Simulation summary

Formula, Symmetry, Method, Result
tetragonal SnSi5, I-4m2, LAK, V/N 22.8 Å3/atom
trigonal ZnHgAsBr, P3m1, SevenNet-l3i5 (machine-learned potential), K0 16 GPa